When an I dopant on a Cl site (site 2 of 3) in TiN$_3$Cl$_3$ [P$\bar{1}$, #2] (1 in 12) is calculated with r2SCAN+rVV10, the substitutional energy is 1.08 eV.

We ran MACE-MPA-0 (machine-learned potential) on Mo substituting for Ir (site 1 of 2) in FeIr3 [P4/mmm] (1 in 24) and found that its substitutional energy is -0.23 eV.

When an Al dopant on a Ge site (next to 3 Ir) in RhIrMg$_4$Ge$_2$ [P$\bar{6}$m2, #187] (1 in 8) is calculated with HSE06, the substitutional energy is -0.16 eV.

We ran HSE06 on Zn substituting for Sn in L12 Ni3Sn [Pm-3m] (1 in 8) and found that its substitutional energy is 1.01 eV.

When a Bi dopant on a Hf site in HfTe [P4/nmm, #129] (1 in 16) is calculated with HSE06+D3(BJ) (remark: doubtful: it relaxed to a cell whose proportions differ from the given one's by over 8%), the substitutional energy is 2.41 eV.

We ran PBEsol on a Hg dopant on a Ga site (site 2 of 3) in GaMn [R$\bar{3}$m, #166] (1 in 13) (remark: doubtful) and found that its substitutional energy is 1.20 eV.

When an In dopant on a Ge site (site 3 of 3) in Cu$_3$K$_2$Ge$_5$O$_{14}$ [P$\bar{1}$, #2] (1 in 5) is calculated with r2SCAN+rVV10 (remark: doubtful), the substitutional energy is 1.95 eV.

When Pd substituting for Ir in Y4IrIn [F-43m] (1 in 4) is calculated with r2SCAN, the substitutional energy is 0.34 eV.

When an Al dopant on a Ga site (5-fold site) in Ga$_6$Pt$_4$Ca [P$\bar{6}$m2, #187] (1 in 18) is calculated with r2SCAN+SOC (remark: doubtful: it includes the strain energy of another functional's geometry), the substitutional energy is -0.63 eV.

We ran r2SCAN on Ti substituting for Ge in orthorhombic MgGeN2 [Pna21] (1 in 8) and found that its substitutional energy is -2.82 eV.

We ran SevenNet-0 (machine-learned potential) on a Ta dopant on a Hf site (next to 6 N) in VHf$_2$CN$_2$ [P3m1, #156] (1 in 8) and found that its substitutional energy is 1.25 eV.

We ran PET-OMat-S (machine-learned potential) on an Au dopant on a Pd site in PdPtSi [Pnma, #62] (1 in 8) and found that its substitutional energy is 1.14 eV.